Computed values

[DFT-LDA] IrSnPb (P4/nmm), 1 + 1 superlattice: electronic density of states near the Fermi level (within about 0.4 eV) = 0.419 states/eV per atom
[r2SCAN meta-GGA] CoRuCuAl2 (P4mm), 1/1 superlattice: calculated energy gap = 0.00 eV